Within optPBE-vdW, the Bi1 In1 Ni1(1 1 0) surface in No. 216 (4.5 Å film) (remark: doubtful: it includes the strain energy of another functional's geometry) is found to have a surface energy of 0.61 J/m2.
A Li dopant on a Zr site in ZrS (zirconium monosulfide) in No. 129 (25% Li) was studied in DFT-HSE06, where its density of states N(E) averaged over approximately EF ± 0.4 eV equals 0.282 states/eV per atom.
Within HISS+SOC, the Al2 Au1 Zr2(1 0 0) surface in No. 127 (9.8 Å film) is found to have a density of states N(E) averaged over approximately EF ± 0.2 eV of 0.442 states/eV per atom.
Within rMS-RPBEl, a (11-20) surface slab of VO (vanadium(II) oxide) (about 9 Å thick) (remark: doubtful: the cells may be in different spin or electronic states, so their differences needn't come from the stated change) is found to have a magnetization M of 0.10 μ_B/atom.
Ag12 Au3 In1 in No. 42 was studied in SG4 (remark: doubtful: it includes the strain energy of another functional's geometry), where its formation energy per atom equals -0.04 eV atom⁻¹.
Within vdW-DF-cx, a neutral Zr monovacancy in Sc1 Si1 Zr1 in No. 129 (24-atom cell) is found to have a density of states N(E) averaged over approximately EF ± 0.4 eV of 0.934 states/eV per atom.
Within SevenNet-l3i5+D3(BJ) (machine-learned potential), a 2D form of ordered InTe₀.₂₅Se₀.₃₇₅S₀.₃₇₅ in No. 8 (2 layers) is found to have a cleavage energy Ecl of 0.25 J/m2.
Within DFT-PBEsol, a Na dopant on a Ti site in D019 trititanium aluminide (1 in 18) (remark: doubtful) is found to have a cell spin magnetic moment of 0.431 μ_B and a maximum atom-resolved spin moment of 0.176 μ_B.
Within PET-OMAD-S (machine-learned potential), a neutral Al monovacancy (site 1 of 4) in ordered Sr₀.₇₅Ca₀.₂₅Al₂ in No. 8 (36-atom cell, from the pure elements) is found to have a defect formation enthalpy ΔHf of 1.36 eV.
An In dopant on a Si site in La1 Pd1 Si1 Zn2 in No. 44 (11.1% In) was studied in DFT-HSE06, where its density of states N(E) averaged over approximately EF ± 0.4 eV equals 0.394 states/eV per atom.
A Pb dopant on a Sn site in As4 Cd1 In2 Sn1 in No. 121 (1 in 4) was studied in GAM, where its calculated highest occupied to lowest unoccupied eigenvalue gap equals 0.000 eV.
Within DFT-r2SCAN, As1 H2 Rb4 Sb1 Sn2 in No. 6 is found to have a formation energy per atom of -0.42 eV atom⁻¹.
A 2D form of SnS (tin(II) sulfide) in No. 36 (1 layer) was studied in DFT (LDA) (remark: doubtful: it includes the strain energy of another functional's geometry), where its formation energy per atom equals -0.42 eV atom⁻¹.
Within DFT (LDA), Al3 Cu7 Ru2 in No. 156 (remark: doubtful: it includes the strain energy of another functional's geometry) is found to have a formation energy per atom of -0.13 eV atom⁻¹.
An As dopant on a Se site (site 3 of 3) in ordered Mg₀.₃₇₅Zn₀.₆₂₅S₀.₆₂₅Se₀.₃₇₅ in No. 156 (1 in 12) was studied in DFT-HSE06, where its calculated widest gap in the density of states around EF equals 2.121 eV and its calculated highest occupied to lowest unoccupied eigenvalue gap equals 0.000 eV.
A neutral Cu monovacancy in Cu1 La1 Ni4 in No. 187 (36-atom cell, from the pure elements) was studied in DFT-r2SCAN, where its defect formation enthalpy ΔHf equals 0.73 eV.